Calculated properties

compound	space group	system	theory	computed energy band gap [eV]
Sc4SeS2	R-3m	-	HSE	0.00
OsMnBaO6	P312	(0001) plane strained biaxially by -4.5%	HSEsol	0.00
ULi6O6	R-3m	-	r²SCAN	2.39
Ta2HgO6	P4_2/mnm	(001) plane strained biaxially by -3%	HSE	3.71